DFT results

Ag atom at a Σ9 [1-10] asymmetric tilt boundary with (111)/(-1-15) boundary planes in fcc Cu, one solute atom per 1.00 nm²
functional: RPBE
remark: the same calculation in r2SCAN missed its lab check
segregation energy at the most stable site, relative to a substitutional site in bulk Cu (negative = favorable segregation): -0.37 eV

acac(ads) + HCOOH(ads) → Hacac(ads) + HCOO(ads) on Mo(111), Hacac: acetylacetone (enol), acac: acetylacetonate
functional: harmonic transition-state theory on optB88-vdW//rev-vdW-DF2
remark: the same calculation in rev-vdW-DF2 missed its lab check on barriers
200 °C forward rate constant per site at unit coverages, log10(k/s⁻¹): 5.3
300 °C forward rate constant per site at unit coverages, log10(k/s⁻¹): 6.6
400 °C forward rate constant per site at unit coverages, log10(k/s⁻¹): 7.4
log10 k_b (s⁻¹ per site, unit coverages) at 300 °C: 6.9